Relaxed structures from a DFT study of dicobalt hexacarbonyl tert-butylacetylene adsorbed on bare rutile TiO2(110)

They can include metastable forms and reference structures, such as a clean host or a free molecule. Learned potentials proposed many of the starting structures, and made any amorphous part.

A slab (C12Co2H26O110Ti48), relaxed in r2SCAN+rVV10 with the first 72 atoms held:
198
Lattice="13.4659 0 0 -6.2412 11.3637 0 0 0 34" pbc="T T F"
H 0.753 0.41 5
H 3.339 1.83 5
H 5.926 3.251 5
H 8.512 4.671 5
H -2.368 6.092 5
H 0.219 7.512 5
H 2.805 8.933 5
H 5.391 10.353 5
H 6.344 0.696 5.433
O 2.668 1.247 5.391
H 8.93 2.116 5.433
O 5.254 2.667 5.391
H 11.517 3.537 5.433
O 7.84 4.088 5.391
H 0.637 4.957 5.433
O 10.427 5.508 5.391
H 3.224 6.378 5.433
O -0.453 6.929 5.391
H 5.81 7.798 5.433
O 2.134 8.349 5.391
H 8.396 9.219 5.433
O 4.72 9.77 5.391
H -2.483 10.639 5.433
O 7.306 11.19 5.391
O 6.733 0 6.001
O 9.319 1.421 6.001
O -1.56 2.841 6.001
O 1.026 4.261 6.001
O 3.612 5.682 6.001
O 6.199 7.102 6.001
O -4.681 8.523 6.001
O -2.095 9.943 6.001
Ti 0 0 7.27
O 11.562 0.402 7.27
Ti 8.026 0.71 7.27
O 4.49 1.019 7.27
Ti 2.586 1.421 7.27
O 0.682 1.822 7.27
Ti 10.612 2.131 7.27
O 7.077 2.439 7.27
Ti 5.173 2.841 7.27
O 3.269 3.243 7.27
Ti -0.267 3.551 7.27
O 9.663 3.86 7.27
Ti 7.759 4.261 7.27
O 5.855 4.663 7.27
Ti 2.319 4.972 7.27
O -1.217 5.28 7.27
Ti -3.121 5.682 7.27
O 8.441 6.084 7.27
Ti 4.905 6.392 7.27
O 1.37 6.7 7.27
Ti -0.534 7.102 7.27
O -2.438 7.504 7.27
Ti 7.492 7.813 7.27
O 3.956 8.121 7.27
Ti 2.052 8.523 7.27
O 0.148 8.925 7.27
Ti -3.388 9.233 7.27
O 6.542 9.541 7.27
Ti 4.638 9.943 7.27
O 2.735 10.345 7.27
Ti -0.801 10.653 7.27
O -4.337 10.962 7.27
O 6.733 0 8.538
O 9.319 1.421 8.538
O -1.56 2.841 8.538
O 1.026 4.261 8.538
O 3.612 5.682 8.538
O 6.199 7.102 8.538
O -4.681 8.523 8.538
O -2.095 9.943 8.538
O 2.599 1.403 9.303
O 5.193 2.83 9.304
O 7.776 4.249 9.308
O -3.103 5.67 9.308
O -0.519 7.088 9.304
O 2.076 8.511 9.304
O 4.663 9.932 9.315
O -6.23 11.345 9.314
Ti 1.314 0.658 10.473
Ti 3.904 2.088 10.453
Ti 6.494 3.514 10.469
Ti 9.086 4.931 10.467
Ti -1.79 6.351 10.469
Ti 0.798 7.779 10.455
Ti 3.391 9.205 10.474
O -0.166 9.512 10.548
Ti 5.966 10.612 10.506
O 4.832 0.407 10.556
O 11.245 0.991 10.562
O 7.416 1.829 10.555
O 0.366 2.411 10.556
O 10.005 3.251 10.553
O 2.953 3.83 10.55
O -0.873 4.671 10.557
O 5.538 5.249 10.554
O 1.712 6.089 10.558
O 8.126 6.669 10.552
O 4.3 7.508 10.566
O -2.752 8.091 10.553
O 6.886 8.928 10.573
O -3.993 10.349 10.566
O 2.417 10.934 10.555
Ti 9.342 1.389 10.676
Ti -1.533 2.805 10.678
Ti 1.053 4.227 10.684
Ti 3.636 5.651 10.687
Ti 6.224 7.068 10.688
Ti -4.653 8.483 10.687
Ti -2.068 9.907 10.685
Ti 0.514 11.333 10.68
O 2.61 1.418 11.828
O 5.187 2.832 11.842
O 7.774 4.253 11.85
O -3.108 5.671 11.849
O -0.521 7.093 11.844
O 2.058 8.505 11.831
O 4.646 9.928 11.858
O -6.218 11.355 11.855
O 9.323 1.425 12.519
O -1.554 2.846 12.524
O 1.039 4.254 12.531
O 3.625 5.658 12.533
O 6.219 7.071 12.533
O -4.656 8.491 12.531
O -2.067 9.92 12.53
O 0.497 11.357 12.526
Ti 2.604 1.411 13.618
Ti 5.186 2.83 13.636
Ti 7.771 4.252 13.644
Ti -3.105 5.67 13.644
Ti -0.519 7.091 13.637
Ti 2.064 8.509 13.622
Ti 4.647 9.934 13.681
Ti -6.22 11.347 13.679
O 11.599 0.359 13.891
O 0.74 1.785 13.915
O 3.929 8.139 13.934
O 6.533 9.563 13.912
O 2.741 10.286 13.904
O -4.317 10.997 13.911
Ti 8.033 0.699 13.994
O 4.49 1.054 13.96
Ti 10.627 2.122 13.985
O 7.071 2.474 13.97
O 3.314 3.191 13.965
Ti -0.249 3.541 14.004
O 9.653 3.89 13.975
O 5.896 4.609 13.974
Ti 2.334 4.96 14.017
O -1.229 5.308 13.97
O 8.481 6.028 13.981
Ti 4.918 6.382 14.014
O 1.352 6.724 13.963
O -2.402 7.445 13.975
Ti 7.507 7.8 14.012
O 0.181 8.864 13.966
Ti -3.371 9.22 14.011
Ti -0.788 10.642 14.014
O 9.353 1.375 15.061
O -1.535 2.796 15.073
O 1.039 4.238 15.083
O 3.624 5.673 15.083
O 6.202 7.11 15.082
O -4.678 8.534 15.079
O -2.083 9.937 15.081
O 0.515 11.349 15.078
O 0.08 0.052 16.015
O 4.516 10.044 16.053
C -0.221 0.582 16.994
C 4.367 10.731 16.968
O 9.093 2.858 17.706
H 6.225 8.878 17.791
C 9.621 1.88 17.954
O -1.349 4.116 17.974
C -1.12 3.019 18.165
H 7.798 9.564 18.219
Co 10.465 0.36 18.41
Co 12.719 1.29 18.504
C 6.938 9.013 18.605
H 7.287 8.022 18.903
C 2.878 10.964 19.239
C 0.767 1.537 19.353
C 5.769 11.078 19.444
H 4.416 8.669 19.587
C 6.311 9.725 19.804
O 1.994 10.486 19.781
O 1.757 1.719 19.893
C 11.522 0.846 19.971
C 5.156 8.879 20.361
H -5.242 10.482 20.534
H 5.547 7.925 20.721
H 11.285 1.316 20.912
C 7.371 9.911 20.902
H 7.736 8.934 21.223
H 4.658 9.383 21.191
H 6.953 10.427 21.768

A slab (C12Co2H26O110Ti48), relaxed in r2SCAN+rVV10 with the first 72 atoms held:
198
Lattice="13.4659 0 0 -6.2412 11.3637 0 0 0 34" pbc="T T F"
H 0.753 0.41 5
H 3.339 1.83 5
H 5.926 3.251 5
H 8.512 4.671 5
H -2.368 6.092 5
H 0.219 7.512 5
H 2.805 8.933 5
H 5.391 10.353 5
H 6.344 0.696 5.433
O 2.668 1.247 5.391
H 8.93 2.116 5.433
O 5.254 2.667 5.391
H 11.517 3.537 5.433
O 7.84 4.088 5.391
H 0.637 4.957 5.433
O 10.427 5.508 5.391
H 3.224 6.378 5.433
O -0.453 6.929 5.391
H 5.81 7.798 5.433
O 2.134 8.349 5.391
H 8.396 9.219 5.433
O 4.72 9.77 5.391
H -2.483 10.639 5.433
O 7.306 11.19 5.391
O 6.733 0 6.001
O 9.319 1.421 6.001
O -1.56 2.841 6.001
O 1.026 4.261 6.001
O 3.612 5.682 6.001
O 6.199 7.102 6.001
O -4.681 8.523 6.001
O -2.095 9.943 6.001
Ti 0 0 7.27
O 11.562 0.402 7.27
Ti 8.026 0.71 7.27
O 4.49 1.019 7.27
Ti 2.586 1.421 7.27
O 0.682 1.822 7.27
Ti 10.612 2.131 7.27
O 7.077 2.439 7.27
Ti 5.173 2.841 7.27
O 3.269 3.243 7.27
Ti -0.267 3.551 7.27
O 9.663 3.86 7.27
Ti 7.759 4.261 7.27
O 5.855 4.663 7.27
Ti 2.319 4.972 7.27
O -1.217 5.28 7.27
Ti -3.121 5.682 7.27
O 8.441 6.084 7.27
Ti 4.905 6.392 7.27
O 1.37 6.7 7.27
Ti -0.534 7.102 7.27
O -2.438 7.504 7.27
Ti 7.492 7.813 7.27
O 3.956 8.121 7.27
Ti 2.052 8.523 7.27
O 0.148 8.925 7.27
Ti -3.388 9.233 7.27
O 6.542 9.541 7.27
Ti 4.638 9.943 7.27
O 2.735 10.345 7.27
Ti -0.801 10.653 7.27
O -4.337 10.962 7.27
O 6.733 0 8.538
O 9.319 1.421 8.538
O -1.56 2.841 8.538
O 1.026 4.261 8.538
O 3.612 5.682 8.538
O 6.199 7.102 8.538
O -4.681 8.523 8.538
O -2.095 9.943 8.538
O 2.607 1.405 9.304
O 5.191 2.823 9.306
O 7.78 4.245 9.306
O -3.102 5.666 9.304
O -0.508 7.091 9.305
O 2.078 8.513 9.317
O 4.649 9.925 9.317
O -6.229 11.345 9.305
Ti 1.313 0.672 10.455
Ti 3.909 2.087 10.468
O 0.367 2.408 10.547
Ti 6.495 3.518 10.463
O 2.954 3.827 10.544
Ti 9.083 4.946 10.467
O 5.541 5.247 10.54
Ti -1.787 6.363 10.456
O 8.129 6.669 10.545
Ti 0.807 7.784 10.477
O -2.754 8.09 10.547
Ti 3.376 9.199 10.512
Ti 5.941 10.618 10.476
O 4.831 0.407 10.563
O 11.246 0.99 10.556
O 7.419 1.829 10.561
O 10.007 3.25 10.562
O -0.872 4.669 10.559
O 1.714 6.087 10.565
O 4.3 7.507 10.571
O 6.886 8.928 10.565
O -0.168 9.513 10.556
O -3.995 10.349 10.56
O 2.418 10.934 10.564
Ti 9.339 1.397 10.687
Ti -1.539 2.816 10.685
Ti 1.052 4.227 10.681
Ti 3.638 5.645 10.671
Ti 6.222 7.075 10.672
Ti -4.66 8.497 10.682
Ti -2.071 9.908 10.686
Ti 0.517 11.331 10.688
O 2.6 1.412 11.843
O 5.187 2.834 11.846
O 7.771 4.253 11.845
O -3.107 5.673 11.842
O -0.53 7.091 11.833
O -6.218 11.359 11.832
O 2.058 8.51 11.864
O 4.659 9.939 11.863
O 9.331 1.417 12.53
O -1.54 2.833 12.529
O 1.05 4.23 12.527
O 3.641 5.642 12.519
O 6.228 7.064 12.518
O -4.658 8.494 12.529
O -2.085 9.924 12.531
O 0.5 11.355 12.53
Ti 2.602 1.404 13.636
Ti 5.189 2.824 13.639
Ti 7.777 4.247 13.638
Ti -3.103 5.668 13.636
Ti -0.519 7.085 13.624
Ti -6.222 11.35 13.623
Ti 2.064 8.508 13.69
Ti 4.655 9.937 13.69
O 11.622 0.363 13.926
O 1.347 6.706 13.913
O 3.957 8.138 13.897
O 0.167 8.858 13.938
O 6.56 9.573 13.918
O 2.768 10.292 13.92
Ti 8.042 0.697 14.011
O 4.486 1.047 13.965
O 0.731 1.767 13.967
Ti 10.63 2.118 14.011
O 7.07 2.467 13.97
O 3.314 3.183 13.975
Ti -0.251 3.534 14.013
O 9.653 3.886 13.966
O 5.897 4.601 13.982
Ti 2.334 4.95 13.998
O -1.229 5.304 13.958
O 8.479 6.021 13.975
Ti 4.92 6.377 13.973
O -2.406 7.441 13.969
Ti 7.515 7.799 13.999
Ti -3.369 9.217 14.017
Ti -0.785 10.638 14.013
O -4.337 10.992 13.958
O 9.345 1.391 15.077
O -1.542 2.825 15.08
O 1.043 4.259 15.075
O 3.625 5.687 15.066
O 6.199 7.101 15.063
O -4.675 8.511 15.08
O -2.078 9.927 15.081
O 0.515 11.336 15.078
O 4.723 9.927 16.049
O 2.074 8.373 16.081
H 5.448 6.171 17.026
C 2.508 7.843 17.01
C 4.92 9.373 17.042
C 5.039 6.646 17.902
O 2.226 4.377 17.957
C 2.595 5.438 18.147
Co 3.212 7.063 18.417
Co 5.202 8.482 18.526
C 6.952 8.629 18.582
O 8.087 8.741 18.59
C 4.967 6.65 19.235
H 7.165 5.107 19.358
H 4.858 3.987 19.561
C 2.295 7.583 19.863
C 4.707 9.489 19.917
C 6.952 5.646 20.282
H 7.509 6.583 20.274
C 5.444 5.897 20.441
C 4.713 4.546 20.488
H 3.643 4.687 20.646
O 1.708 7.907 20.786
O 4.367 10.129 20.799
H 7.313 5.048 21.122
H 5.106 3.949 21.313
C 5.184 6.667 21.733
H 5.737 7.608 21.745
H 4.123 6.89 21.857
H 5.506 6.074 22.591

A slab (C12Co2H26O110Ti48), relaxed in r2SCAN+rVV10 with the first 72 atoms held:
198
Lattice="13.4659 0 0 -6.2412 11.3637 0 0 0 34" pbc="T T F"
H 0.753 0.41 5
H 3.339 1.83 5
H 5.926 3.251 5
H 8.512 4.671 5
H -2.368 6.092 5
H 0.219 7.512 5
H 2.805 8.933 5
H 5.391 10.353 5
H 6.344 0.696 5.433
O 2.668 1.247 5.391
H 8.93 2.116 5.433
O 5.254 2.667 5.391
H 11.517 3.537 5.433
O 7.84 4.088 5.391
H 0.637 4.957 5.433
O 10.427 5.508 5.391
H 3.224 6.378 5.433
O -0.453 6.929 5.391
H 5.81 7.798 5.433
O 2.134 8.349 5.391
H 8.396 9.219 5.433
O 4.72 9.77 5.391
H -2.483 10.639 5.433
O 7.306 11.19 5.391
O 6.733 0 6.001
O 9.319 1.421 6.001
O -1.56 2.841 6.001
O 1.026 4.261 6.001
O 3.612 5.682 6.001
O 6.199 7.102 6.001
O -4.681 8.523 6.001
O -2.095 9.943 6.001
Ti 0 0 7.27
O 11.562 0.402 7.27
Ti 8.026 0.71 7.27
O 4.49 1.019 7.27
Ti 2.586 1.421 7.27
O 0.682 1.822 7.27
Ti 10.612 2.131 7.27
O 7.077 2.439 7.27
Ti 5.173 2.841 7.27
O 3.269 3.243 7.27
Ti -0.267 3.551 7.27
O 9.663 3.86 7.27
Ti 7.759 4.261 7.27
O 5.855 4.663 7.27
Ti 2.319 4.972 7.27
O -1.217 5.28 7.27
Ti -3.121 5.682 7.27
O 8.441 6.084 7.27
Ti 4.905 6.392 7.27
O 1.37 6.7 7.27
Ti -0.534 7.102 7.27
O -2.438 7.504 7.27
Ti 7.492 7.813 7.27
O 3.956 8.121 7.27
Ti 2.052 8.523 7.27
O 0.148 8.925 7.27
Ti -3.388 9.233 7.27
O 6.542 9.541 7.27
Ti 4.638 9.943 7.27
O 2.735 10.345 7.27
Ti -0.801 10.653 7.27
O -4.337 10.962 7.27
O 6.733 0 8.538
O 9.319 1.421 8.538
O -1.56 2.841 8.538
O 1.026 4.261 8.538
O 3.612 5.682 8.538
O 6.199 7.102 8.538
O -4.681 8.523 8.538
O -2.095 9.943 8.538
O 2.593 1.403 9.31
O 5.189 2.828 9.303
O 7.776 4.249 9.305
O -3.103 5.67 9.302
O -0.505 7.097 9.309
O 2.066 8.511 9.314
O 4.655 9.932 9.31
O -6.223 11.355 9.314
Ti 1.31 0.671 10.495
Ti 3.902 2.089 10.455
Ti 6.495 3.512 10.465
O 2.952 3.83 10.55
Ti 9.085 4.939 10.464
O 5.539 5.249 10.547
Ti -1.787 6.363 10.452
O 8.128 6.671 10.546
Ti 0.804 7.785 10.496
O -2.753 8.093 10.548
Ti 3.374 9.195 10.477
Ti 5.965 10.621 10.477
O 4.831 0.407 10.556
O 11.247 0.993 10.559
O 7.416 1.83 10.554
O 0.366 2.411 10.564
O 10.005 3.253 10.553
O -0.872 4.672 10.553
O 1.715 6.091 10.566
O 4.296 7.507 10.555
O 6.888 8.932 10.554
O -0.168 9.514 10.565
O -3.996 10.35 10.564
O 2.417 10.934 10.557
Ti 9.342 1.391 10.678
Ti -1.538 2.815 10.681
Ti 1.05 4.233 10.688
Ti 3.638 5.648 10.678
Ti 6.222 7.073 10.667
Ti -4.656 8.494 10.672
Ti -2.073 9.915 10.689
Ti 0.515 11.333 10.686
O 2.611 1.411 11.843
O 5.185 2.83 11.841
O 7.773 4.253 11.842
O -3.103 5.674 11.838
O -0.529 7.088 11.841
O 4.656 9.927 11.831
O 2.072 8.512 11.874
O -6.225 11.347 11.873
O 9.322 1.424 12.518
O -1.552 2.848 12.524
O 1.043 4.257 12.531
O 3.634 5.659 12.527
O 6.214 7.09 12.508
O -4.664 8.504 12.524
O -2.091 9.932 12.533
O 0.498 11.361 12.53
Ti 2.599 1.411 13.637
Ti 5.186 2.829 13.634
Ti 7.771 4.253 13.635
Ti -3.104 5.674 13.63
Ti -0.521 7.096 13.634
Ti 4.648 9.942 13.623
Ti 0.008 0.003 13.7
Ti 2.064 8.516 13.703
O 11.577 0.356 13.907
O 0.731 1.792 13.918
O 1.347 6.724 13.944
O 0.166 8.871 13.929
O 2.78 10.307 13.935
Ti 8.039 0.706 14.003
O 4.484 1.053 13.966
Ti 10.624 2.132 13.993
O 7.067 2.475 13.965
O 3.311 3.192 13.969
Ti -0.256 3.548 14.011
O 9.651 3.897 13.964
O 5.892 4.606 13.954
Ti 2.331 4.959 14.016
O -1.23 5.313 13.967
O 8.483 6.03 13.953
Ti 4.913 6.375 13.983
O -2.407 7.45 13.967
Ti 7.52 7.803 13.97
O 3.964 8.157 13.952
Ti -3.371 9.228 14.017
O 6.522 9.569 13.965
Ti -0.787 10.649 14.016
O -4.34 11.003 13.962
O 6.239 7.052 15.041
O 9.34 1.412 15.061
O -1.541 2.814 15.072
O 1.04 4.253 15.081
O 3.623 5.694 15.076
O 8.782 8.519 15.073
O -2.082 9.932 15.083
O 0.516 11.342 15.075
O 13.311 0.199 16.142
O 2.04 8.566 16.124
H 5.656 8.588 16.108
C 6.271 11.264 16.923
C 2.733 8.558 17.047
C 5.411 8.895 17.111
H 7.596 6.945 17.366
O 8.811 0.568 17.744
H -4.978 9.273 17.717
C 9.83 0.059 17.768
Co 5.145 10.582 18.049
Co 3.966 8.443 18.304
C 5.915 8.792 18.348
C 4.018 6.692 18.435
C 7.434 6.86 18.441
O 4.016 5.554 18.521
H 6.629 6.146 18.616
C 8.303 9.173 18.788
H 8.341 6.464 18.904
C 7.114 8.234 19.054
H -5.336 10.163 19.214
H -4.267 8.755 19.25
C 5.548 11.218 19.666
C 3.387 8.862 19.936
C 6.87 8.096 20.555
O 12.101 0.292 20.674
H 6.043 7.41 20.752
H 7.763 7.699 21.042
H 6.635 9.057 21.013
O 3.038 9.162 20.981

A slab (C12Co2H26O110Ti48), relaxed in r2SCAN+rVV10 with the first 72 atoms held:
198
Lattice="13.4659 0 0 -6.2412 11.3637 0 0 0 34" pbc="T T F"
H 0.753 0.41 5
H 3.339 1.83 5
H 5.926 3.251 5
H 8.512 4.671 5
H -2.368 6.092 5
H 0.219 7.512 5
H 2.805 8.933 5
H 5.391 10.353 5
H 6.344 0.696 5.433
O 2.668 1.247 5.391
H 8.93 2.116 5.433
O 5.254 2.667 5.391
H 11.517 3.537 5.433
O 7.84 4.088 5.391
H 0.637 4.957 5.433
O 10.427 5.508 5.391
H 3.224 6.378 5.433
O -0.453 6.929 5.391
H 5.81 7.798 5.433
O 2.134 8.349 5.391
H 8.396 9.219 5.433
O 4.72 9.77 5.391
H -2.483 10.639 5.433
O 7.306 11.19 5.391
O 6.733 0 6.001
O 9.319 1.421 6.001
O -1.56 2.841 6.001
O 1.026 4.261 6.001
O 3.612 5.682 6.001
O 6.199 7.102 6.001
O -4.681 8.523 6.001
O -2.095 9.943 6.001
Ti 0 0 7.27
O 11.562 0.402 7.27
Ti 8.026 0.71 7.27
O 4.49 1.019 7.27
Ti 2.586 1.421 7.27
O 0.682 1.822 7.27
Ti 10.612 2.131 7.27
O 7.077 2.439 7.27
Ti 5.173 2.841 7.27
O 3.269 3.243 7.27
Ti -0.267 3.551 7.27
O 9.663 3.86 7.27
Ti 7.759 4.261 7.27
O 5.855 4.663 7.27
Ti 2.319 4.972 7.27
O -1.217 5.28 7.27
Ti -3.121 5.682 7.27
O 8.441 6.084 7.27
Ti 4.905 6.392 7.27
O 1.37 6.7 7.27
Ti -0.534 7.102 7.27
O -2.438 7.504 7.27
Ti 7.492 7.813 7.27
O 3.956 8.121 7.27
Ti 2.052 8.523 7.27
O 0.148 8.925 7.27
Ti -3.388 9.233 7.27
O 6.542 9.541 7.27
Ti 4.638 9.943 7.27
O 2.735 10.345 7.27
Ti -0.801 10.653 7.27
O -4.337 10.962 7.27
O 6.733 0 8.538
O 9.319 1.421 8.538
O -1.56 2.841 8.538
O 1.026 4.261 8.538
O 3.612 5.682 8.538
O 6.199 7.102 8.538
O -4.681 8.523 8.538
O -2.095 9.943 8.538
O 2.605 1.406 9.307
O 5.194 2.829 9.311
O 7.769 4.243 9.308
O -3.1 5.67 9.304
O -0.517 7.09 9.308
O 2.067 8.508 9.304
O 4.664 9.934 9.308
O -6.226 11.349 9.311
Ti 1.32 0.674 10.472
Ti 3.915 2.096 10.473
Ti 6.491 3.502 10.49
Ti 9.08 4.926 10.453
Ti -1.798 6.358 10.469
O 8.127 6.673 10.547
Ti 0.791 7.777 10.469
Ti 3.388 9.192 10.453
Ti 5.976 10.618 10.491
O 2.417 10.932 10.547
O 4.833 0.407 10.562
O 11.248 0.991 10.559
O 7.419 1.827 10.567
O 0.365 2.411 10.552
O 10.005 3.249 10.555
O 2.953 3.833 10.552
O -0.874 4.672 10.558
O 5.538 5.25 10.559
O 1.71 6.091 10.558
O 4.299 7.511 10.555
O -2.753 8.091 10.55
O 6.886 8.931 10.567
O -0.168 9.511 10.55
O -3.994 10.35 10.562
Ti 9.347 1.381 10.684
Ti -1.537 2.81 10.681
Ti 1.049 4.233 10.676
Ti 3.638 5.648 10.682
Ti 6.228 7.064 10.683
Ti -4.655 8.49 10.683
Ti -2.072 9.915 10.68
Ti 0.519 11.326 10.684
O 2.598 1.416 11.827
O 7.785 4.261 11.835
O -3.106 5.674 11.843
O -0.521 7.095 11.849
O 2.065 8.514 11.843
O 4.639 9.929 11.835
O 5.186 2.828 11.864
O -6.224 11.353 11.864
O 9.335 1.401 12.526
O -1.55 2.84 12.525
O 1.039 4.251 12.523
O 3.619 5.678 12.526
O 6.217 7.085 12.526
O -4.657 8.501 12.53
O -2.075 9.92 12.527
O 0.509 11.337 12.53
Ti 2.587 1.435 13.616
Ti 7.776 4.254 13.628
Ti -3.104 5.67 13.637
Ti -0.523 7.098 13.645
Ti 2.067 8.508 13.637
Ti 4.649 9.932 13.628
Ti 5.2 2.824 13.69
Ti 7.237 11.339 13.69
O 11.576 0.341 13.916
O 4.468 1.045 13.945
O 0.72 1.775 13.935
O 7.094 2.474 13.916
O 3.301 3.193 13.936
O 5.912 4.625 13.917
O 6.516 9.553 13.917
O -4.336 11.002 13.945
Ti 8.044 0.695 14.011
Ti 10.625 2.119 14.005
Ti -0.255 3.543 13.998
O 9.664 3.894 13.962
Ti 2.333 4.964 13.999
O -1.224 5.313 13.969
O 8.489 6.033 13.969
Ti 4.922 6.382 14.005
O 1.359 6.731 13.969
O -2.398 7.452 13.975
Ti 7.509 7.797 14.011
O 3.939 8.146 13.962
O 0.184 8.869 13.976
Ti -3.376 9.226 14.002
O 2.765 10.285 13.97
Ti -0.788 10.647 14.002
O 6.732 0.008 15.076
O 9.335 1.408 15.076
O -1.529 2.802 15.072
O 1.046 4.238 15.071
O 3.641 5.641 15.072
O 6.213 7.089 15.076
O -4.675 8.534 15.076
O -2.09 9.949 15.079
H 2.874 0.907 16.051
O 5.327 2.939 16.109
O 7.068 11.3 16.109
C 0.271 0.596 16.956
C 2.636 1.343 17.013
C 4.541 2.931 16.956
H -3.454 9.773 17.297
H -1.229 10.975 17.299
O -0.622 4.019 17.701
O 2.143 5.528 17.712
C 0.059 3.109 17.777
C 2.542 4.464 17.786
Co 1.054 1.651 18.072
Co 3.232 2.838 18.075
C 2.873 0.905 18.267
C -3.473 9.831 18.386
C -1.267 11.028 18.387
H 5.53 0.544 18.718
H -4.513 9.843 18.721
H -2.997 8.932 18.784
H -0.771 10.141 18.789
C -2.718 11.071 18.893
C 0.559 1.32 19.753
C 3.782 3.066 19.756
C -2.735 11.101 20.418
H 4.047 0.599 20.809
O 0.197 1.078 20.808
O 4.185 3.233 20.811
H -2.251 10.201 20.803
H -3.753 11.123 20.808

A slab (H16O104Ti48), relaxed in r2SCAN+rVV10 with the first 72 atoms held:
168
Lattice="13.4659 0 0 -6.2412 11.3637 0 0 0 27" pbc="T T F"
H 0.753 0.41 5
H 3.339 1.83 5
H 5.926 3.251 5
H 8.512 4.671 5
H -2.368 6.092 5
H 0.219 7.512 5
H 2.805 8.933 5
H 5.391 10.353 5
H 6.344 0.696 5.433
O 2.668 1.247 5.391
H 8.93 2.116 5.433
O 5.254 2.667 5.391
H 11.517 3.537 5.433
O 7.84 4.088 5.391
H 0.637 4.957 5.433
O 10.427 5.508 5.391
H 3.224 6.378 5.433
O -0.453 6.929 5.391
H 5.81 7.798 5.433
O 2.134 8.349 5.391
H 8.396 9.219 5.433
O 4.72 9.77 5.391
H -2.483 10.639 5.433
O 7.306 11.19 5.391
O 6.733 0 6.001
O 9.319 1.421 6.001
O -1.56 2.841 6.001
O 1.026 4.261 6.001
O 3.612 5.682 6.001
O 6.199 7.102 6.001
O -4.681 8.523 6.001
O -2.095 9.943 6.001
Ti 0 0 7.27
O 11.562 0.402 7.27
Ti 8.026 0.71 7.27
O 4.49 1.019 7.27
Ti 2.586 1.421 7.27
O 0.682 1.822 7.27
Ti 10.612 2.131 7.27
O 7.077 2.439 7.27
Ti 5.173 2.841 7.27
O 3.269 3.243 7.27
Ti -0.267 3.551 7.27
O 9.663 3.86 7.27
Ti 7.759 4.261 7.27
O 5.855 4.663 7.27
Ti 2.319 4.972 7.27
O -1.217 5.28 7.27
Ti -3.121 5.682 7.27
O 8.441 6.084 7.27
Ti 4.905 6.392 7.27
O 1.37 6.7 7.27
Ti -0.534 7.102 7.27
O -2.438 7.504 7.27
Ti 7.492 7.813 7.27
O 3.956 8.121 7.27
Ti 2.052 8.523 7.27
O 0.148 8.925 7.27
Ti -3.388 9.233 7.27
O 6.542 9.541 7.27
Ti 4.638 9.943 7.27
O 2.735 10.345 7.27
Ti -0.801 10.653 7.27
O -4.337 10.962 7.27
O 6.733 0 8.538
O 9.319 1.421 8.538
O -1.56 2.841 8.538
O 1.026 4.261 8.538
O 3.612 5.682 8.538
O 6.199 7.102 8.538
O -4.681 8.523 8.538
O -2.095 9.943 8.538
O 2.604 1.406 9.308
O 5.191 2.826 9.308
O 7.777 4.247 9.309
O -3.102 5.667 9.308
O -0.515 7.089 9.308
O 2.071 8.509 9.308
O 4.658 9.929 9.308
O -6.224 11.349 9.308
Ti 1.328 0.663 10.469
Ti 3.909 2.095 10.467
Ti 6.501 3.507 10.469
Ti 9.086 4.93 10.468
Ti -1.793 6.351 10.469
Ti 0.796 7.768 10.468
Ti 3.377 9.2 10.469
Ti 5.967 10.61 10.471
O 4.833 0.408 10.564
O 11.246 0.988 10.554
O 7.418 1.83 10.563
O 0.368 2.41 10.554
O 10.005 3.249 10.564
O 2.954 3.829 10.553
O -0.874 4.67 10.564
O 5.539 5.25 10.555
O 1.712 6.091 10.563
O 8.127 6.67 10.554
O 4.298 7.51 10.564
O -2.753 8.09 10.554
O 6.885 8.931 10.563
O -0.167 9.512 10.554
O -3.995 10.351 10.563
O 2.42 10.931 10.553
Ti 9.348 1.386 10.689
Ti -1.532 2.804 10.688
Ti 1.051 4.223 10.688
Ti 3.641 5.65 10.688
Ti 6.222 7.067 10.688
Ti -4.653 8.483 10.688
Ti -2.066 9.909 10.688
Ti 0.514 11.329 10.689
O 2.599 1.411 11.846
O 5.185 2.832 11.846
O 7.772 4.253 11.846
O -3.106 5.673 11.846
O -0.519 7.095 11.846
O 2.067 8.515 11.846
O 4.653 9.934 11.847
O -6.227 11.355 11.847
O 9.336 1.402 12.529
O -1.543 2.822 12.53
O 1.044 4.243 12.529
O 3.628 5.663 12.53
O 6.216 7.085 12.53
O -4.663 8.504 12.529
O -2.077 9.925 12.53
O 0.51 11.346 12.53
Ti 2.601 1.408 13.641
Ti 5.186 2.829 13.641
Ti 7.774 4.249 13.642
Ti -3.104 5.669 13.641
Ti -0.518 7.091 13.641
Ti 2.068 8.512 13.642
Ti 4.654 9.932 13.643
Ti -6.226 11.351 13.643
O 11.602 0.344 13.967
Ti 8.041 0.699 14.017
O 4.482 1.049 13.96
O 0.723 1.765 13.967
Ti 10.628 2.119 14.017
O 7.068 2.47 13.959
O 3.309 3.185 13.967
Ti -0.251 3.539 14.017
O 9.655 3.89 13.959
O 5.895 4.606 13.966
Ti 2.335 4.96 14.017
O -1.225 5.31 13.959
O 8.482 6.026 13.966
Ti 4.922 6.379 14.017
O 1.361 6.731 13.96
O -2.398 7.446 13.966
Ti 7.509 7.798 14.017
O 3.948 8.152 13.96
O 0.188 8.867 13.967
Ti -3.371 9.219 14.016
O 6.534 9.572 13.961
O 2.775 10.288 13.966
Ti -0.786 10.641 14.018
O -4.346 10.992 13.959
O 9.333 1.41 15.078
O -1.546 2.83 15.078
O 1.04 4.25 15.078
O 3.627 5.67 15.078
O 6.214 7.089 15.079
O -4.665 8.51 15.078
O -2.08 9.931 15.078
O 0.507 11.353 15.079
